DFT results

crystal, space group, case, functional, remark, result
ferroelectric orthorhombic hafnium oxide, -, "point defect Sr(Hf), M_tot = 1 μ_B at q = -1, M_tot = 0 μ_B at q = -2", r2SCAN, "one charge is never the lowest (negative U); from an extrapolated curve; such barriers missed their lab check, and real ones can be far lower", "classical hole capture barrier at charge -2 from the configuration coordinate diagram 0.07 eV; nonradiative hole capture barrier in the Marcus approximation, charge state -2 before capture 0.11 eV"
β-gallium oxide, -, "Fe(Ga)-H(i) complex, Ga site surrounded by 6 O atoms averaging 2.00 Å away, m_tot(q = +2) = 4 μB, m_tot(q = +1) = 5 μB", HISS, "the pair isn't bound at some charges; the host also self-traps holes; such barriers missed their lab check, and real ones can be far lower", "classical hole capture barrier at charge +1 from the configuration coordinate diagram 0.10 eV; nonradiative hole capture barrier in the Marcus approximation, charge state +1 before capture 0.12 eV"
alpha-Al2O3, R-3c, "Zr on Al's site, net spin 0 μB at charge +1 and 1 μB at charge 0", HISS, "the carrier changes its orbital on the way; from an extrapolated curve; such barriers missed their lab check, and real ones can be far lower", "electron capture barrier Eb (classical, CCD, initial charge state q = +1) 0.45 eV"